Crystal; Case; Method; Remark; Result
parallel heterobilayer of HfS2 on GaS with AbbA CaB stacking; site order bottom to top, uppercase = anion, coherently strained layers; rev-vdW-DF2; not checked against measurements; "electrostatic potential step (vacuum above minus below) 33.7 mV; interlayer shear mode of rigid layers 12.9 cm-1; interlayer breathing mode of rigid layers 30.3 cm-1"
corundum (Al2O3); magnesium-for-aluminum substitution (Mg_Al), charge 0, spin 1/2, about C1 symmetry, nucleus: O with 4 Al at 1.88 to 2.04 Å, 2.46 Å from the atom with the most spin; r²SCAN on HSE06 geometries; in a test radical the isotropic part was over 25% off the all-electron value; "isotropic ¹⁷O hyperfine coupling a -28.9 MHz; axial ¹⁷O hyperfine coupling b (A∥ = a + 2b) -32.0 MHz"
bare W(110) surface; "(tert-butylimido)tris(dimethylamido)tantalum adsorbed on a full inhibitor layer of aniline (bound by aniline → C6H6N* + ½ H2; 2.0 per nm²), less one molecule per cell,, 1.48 nm² of surface per supercell"; r²SCAN+rVV10; -; "shortest distance from the molecule's Ta to the surface's W 3.11 Å; shortest distance from the molecule's N to the surface's W 2.28 Å; height of the precursor's Ta above the undisturbed layer's top heavy atom 0.7 Å; net Bader charge of the adsorbed molecule -0.36 e"
otherwise H-covered Si(001)-2×1; reaction NH3(g) → NH2* + H* (dissociative adsorption) at neighbouring atoms of two dimers in one row (bare Si and bare Si), 2.36 nm² cell; r²SCAN+rVV10; this method missed its lab check on barriers; "activation barrier (from the adsorbed state) 0.39 eV; transition-state energy (relative to the separated reactants) -0.94 eV; reverse barrier 1.58 eV"